First-principles data

Within GGA-PBEsol, CuAg2Al [I4/mmm] (at the lattice parameters of CuAg2In) (remark: without LO-TO splitting) is found to have a highest optical phonon frequency at Γ of 192 cm-1.
Within PBEsol+D3, BCl3 [P63/m] (P = 2 GPa) (remark: without LO-TO splitting) is found to have a highest optical phonon frequency at Γ of 939 cm-1.